First-principles data

Crystal & System & Functional & Remark & Result \\
\hline
the aqueous cleavage of the Ge-Si bond of GeH(SiH3)(OH)-SiH3 (a cluster model of SiGe) by HF with H3O⁺ & 3 further explicit waters, etchant at 1 mol/L, its parts already together, direct path with no adduct & LC-ωPBE-D3(BJ)/SMD//B3LYP-D4 & this method missed its lab check; ωB97M-V's barriers for Ge and SiGe are far above those from measured etch rates & activation free energy at 25 °C (largest rise from the reactants or any earlier minimum) 164.2 kJ/mol; log10 of the per-bond transition state theory rate in s⁻¹ at 25 °C with 1 M preformed etchant complex -16.0 \\
Si–O bond cleavage by aqueous H$_2$F$_3$⁻ in the low-k organosilicate cluster model Si(OSiH$_3$)(CH$_3$)$_2$-OSiH$_3$ & 3 additional explicit waters, etchant concentration 1 mol/L, associative mechanism, alternative to the lowest-energy path located & ωB97M-V/SMD//B3LYP-D4 & this method missed its lab check & activation free energy at 25 °C (largest rise from the reactants or any earlier minimum) 75.3 kJ/mol \\
water-phase oxidation of Si-Si in the silicon model cluster SiH(SiH$_3$)(OH)-SiH$_3$ by peroxyacetic acid with HF & stepwise oxidation mechanism, with 3 additional explicit waters, etchant as a preformed complex at 1 M & PBE0-D3(BJ)/SMD//B3LYP-D4 & this method missed its lab check & activation free energy at 25 °C (largest rise from the reactants or any earlier minimum) 71.4 kJ/mol; log10 of the per-bond transition state theory rate in s⁻¹ at 25 °C with 1 M preformed etchant complex 0.3 \\
Ge-O bond scission in GeF$_3$-OSi(OH)$_3$ (Ge silicate cluster model) by aqueous HF in the presence of H$_3$O⁺ & 3 more waters included explicitly, 1 mol dm⁻³ etchant with its components already associated, proceeds associatively, not by the lowest path found & PBE0-D3(BJ)/SMD//B3LYP-D4 & this method missed its lab check; rough, as a constrained structure stands in for a saddle & activation free energy at 25 °C (largest rise from the reactants or any earlier minimum) 32.9 kJ/mol \\
H$_3$PO$_4$-assisted hydrolysis of the Si–O bond in Si(OH)$_3$-OTi(OH)$_3$ (titanium silicate cluster model) in aqueous solution & microsolvated by 3 extra waters, 1 mol/L etchant, associative route & ωB97M-V/C-PCM//B3LYP-D4 & this method missed its lab check; the metal has fewer neighbors than in many solids, so may react far more easily than its film; the metal may hold too few waters; forms with a further bridge, which can be much lower, were left out & activation free energy at 25 °C (largest rise from the reactants or any earlier minimum) 77.7 kJ/mol; log10 of the Eyring rate constant per bond (s⁻¹) at 25 °C and 1 M etchant -0.8 \\
aqueous-phase scission of the indium–arsenic bond in In(OH)$_2$(H$_2$O)-AsH$_2$ (a molecular model for InAs) by HF & pathway with the entering group first bound to the metal, at 1 M etchant with 2 more explicit waters & ωB97M-V/C-PCM//B3LYP-D4 & this method missed its lab check; the metal has fewer neighbors than in many solids, so may react far more easily than its film; the metal may hold too few waters; ωB97M-V's barriers on metals are below measured ones & activation free energy at 25 °C (largest rise from the reactants or any earlier minimum) 119.4 kJ/mol; log10 of the Eyring rate constant per bond (s⁻¹) at 25 °C and 1 M etchant -8.1 \\
aqueous-phase scission of the scandium–oxygen bond in ScCl$_2$(H$_2$O)-OSc(OH)$_2$(H$_2$O) (a molecular model for Sc$_2$O$_3$) by H$_2$O$_2$ (whose oxygen–oxygen bond stays intact) & pathway with the entering group first bound to the metal, at 1 M etchant with 3 more explicit waters & ωB97M-V/SMD//B3LYP-D4 & this method missed its lab check; the metal has fewer neighbors than in many solids, so may react far more easily than its film; the metal may hold too few waters; ωB97M-V's barriers on metals are below measured ones; forms with a further bridge, which can be much lower, were left out & activation free energy at 25 °C (largest rise from the reactants or any earlier minimum) 54.0 kJ/mol; log10 of the Eyring rate constant per bond (s⁻¹) at 25 °C and 1 M etchant 3.3 \\
Si-O bond breaking by H2O in the water-solvated Si(OH)$_3$-OSi(OH)$_3$ cluster model of SiO$_2$ & in neat water with 6 additional explicit waters, associative route & PBE0-D3(BJ)/SMD//B3LYP-D4 & this method missed its lab check & activation free energy at 25 °C (largest rise from the reactants or any earlier minimum) 80.3 kJ/mol; log₁₀(k$_{TST}$/s⁻¹) per bond (pure H₂O, 25 °C) -1.3 \\
the aqueous oxidation of the Si-Si bond of SiH2(OH)-SiH3 (a cluster model of silicon) by ClO⁻ & 3 further explicit waters, etchant at 1 mol/L, an alternative to the lowest path found, multistep oxidation & r2SCAN-D4/SMD//B3LYP-D4 & this method missed its lab check; only the oxidant's O transfer was searched, and its Cl transfer may be much faster & activation free energy at 25 °C (largest rise from the reactants or any earlier minimum) 32.1 kJ/mol \\
aqueous H$_2$O$_2$/HCl oxidation of the Si-H bond, with Si(SiH$_3$)(OH)$_2$-H as a cluster model of silicon & alternative pathway (not the lowest found), one-step oxidation, +3 explicit H2O, 1 M etchant preassociated & r2SCAN-D4/SMD//B3LYP-D4 & this method missed its lab check & activation free energy at 25 °C (largest rise from the reactants or any earlier minimum) 59.0 kJ/mol \\
the aqueous cleavage of the Ge-Si bond of GeH3-SiH3 (a cluster model of SiGe) by HF with H3O⁺ & 3 further explicit waters, etchant at 1 mol/L, its parts already together, an alternative to the lowest path found, dissociative path & PBE0-D3(BJ)/SMD//B3LYP-D4 & this method missed its lab check; rough, as a constrained structure stands in for a saddle; ωB97M-V's barriers for Ge and SiGe are far above those from measured etch rates & activation free energy at 25 °C (largest rise from the reactants or any earlier minimum) 190.2 kJ/mol \\
aqueous cleavage of the Si-O bond of Si(OH)3-OPO(OH)2 (a cluster model of phosphosilicate glass) by HF with H3PO4 & 3 more waters included explicitly, 1 mol dm⁻³ etchant with its components already associated, proceeds associatively, not by the lowest path found & r2SCAN-D4/SMD//B3LYP-D4 & this method missed its lab check & activation free energy at 25 °C (largest rise from the reactants or any earlier minimum) 45.1 kJ/mol \\